Calculated properties

K5PS (P4/mmm)
functional: PBEsol+D3
average volume per atom: 30.4 A^3/atom